| Formula | Space group | System | Functional | Result |
|---|---|---|---|---|
| TiCl₂ | P6₃/mmc, No. 194 | - | optB86b-vdW | total magnetic moment per atom 0.00 μB/atom |
| Ga₃Rh₅O₁₂ | R3, No. 146 | - | DFT-r2SCAN | V/N 10.3 Å^3/atom |
| Nd₇ThB₄₈ | Pm3̄m, No. 221 | - | DFT-r2SCAN | volumetric mass density 5.20 g/cm3; energy relative to competing phases 1 meV atom⁻¹; density of states at the Fermi energy 0.12 per eV per atom |
| Ba₃Nb₂O₇ | I4/mmm, No. 139 | (001)-oriented surface | DFT-r2SCAN | work function 1.96 eV |
| orthorhombic TiNiSi | Pnma | - | DFT-r2SCAN | formation energy -0.87 eV/atom |
| Ba₃Lu₄O₉ | R32, No. 155 | - | DFT-r2SCAN | formation energy -3.48 eV/atom |
| Ca₅Ti₄O₁₃ | Cmc2₁, No. 36 | - | r2SCAN, of the electrons alone, at long wavelengths | refractive index n 2.278; n_max − n_min 0.030 |
| K₂LiAsO₄ | Pbca, No. 61 | temperature: 300 | Boltzmann equation in PET-MAD, on a structure that the potential relaxed and DFT didn't | average κL at 300 K (MLIP, BTE) 0.77 W m-1 K-1; highest principal lattice thermal conductivity at 300 K from the Peierls–Boltzmann equation with a machine-learned force field 0.97 W m-1 K-1; lattice contribution to the thermal conductivity at 300 K, minimized over direction (Boltzmann equation, ML interatomic potential) 0.62 W m-1 K-1; ratio of κL along the most conductive direction to that along the least conductive at 300 K (Boltzmann transport, ML interatomic potential) 1.56; MLIP-BTE average κ_lat at 300 K with no isotope scattering 0.78 W m-1 K-1; average phonon linewidth-to-frequency ratio at 300 K from the Boltzmann transport equation with a machine-learned interatomic potential 6.20 % |
| Tb₄FeCr₃O₁₂ | P2/m, No. 10 | - | r2SCAN+rVV10 | V/N 10.8 Å^3/atom |
| WRe₈C | P3m1, No. 156 | - | DFT-r2SCAN | formation energy 0.02 eV/atom |
| Ba₂Ca₂Sb₂O | I4/mmm, No. 139 | - | r2SCAN+rVV10 | volumetric mass density 4.85 g/cm3; energy relative to competing phases -49 meV atom⁻¹; atomization energy per atom 4.39 eV/atom |
| HfOsAs | P31m, No. 157 | - | r2SCAN+rVV10 | total magnetic moment per atom 0.00 μB/atom |
| ZnGa₂GeP₄ | I4̄, No. 82 | start: r²SCAN | G0W0 from r2SCAN | smallest direct quasiparticle gap from G0W0 on top of r2SCAN 1.98 eV; energy difference between the lowest direct and fundamental quasiparticle gaps (G₀W₀, r²SCAN starting point) 0.19 eV |
| Pd3Ag2Zn | P4/mmm | - | DFT-r2SCAN | total magnetic moment per atom 0.00 μB/atom |
| RbGaGe10Si6 | F-43m | temperature: 300 | Boltzmann equation in PET-MAD, on a structure that the potential relaxed and DFT didn't | average κL at 300 K (MLIP, BTE) 5.14 W m-1 K-1; highest principal lattice thermal conductivity at 300 K from the Peierls–Boltzmann equation with a machine-learned force field 5.14 W m-1 K-1; lattice contribution to the thermal conductivity at 300 K, minimized over direction (Boltzmann equation, ML interatomic potential) 5.14 W m-1 K-1; ratio of κL along the most conductive direction to that along the least conductive at 300 K (Boltzmann transport, ML interatomic potential) 1.00; MLIP-BTE average κ_lat at 300 K with no isotope scattering 5.40 W m-1 K-1; average phonon linewidth-to-frequency ratio at 300 K from the Boltzmann transport equation with a machine-learned interatomic potential 0.68 % |
| In₃Ge(PF₆)₃ClF | P1, No. 1 | - | DFT-r2SCAN | total magnetic moment per atom 0.00 μB/atom |